Calculated properties

According to r²SCAN, W2RuIr4Cu(11-20) surface [P3m1] (4.1 Å thick film) has a work function of 4.7 eV. According to GGA-PBEsol, PdAu2Sn4(010) surface [C2/m] (8.3 Å thick film) has a work function of 4.4 eV.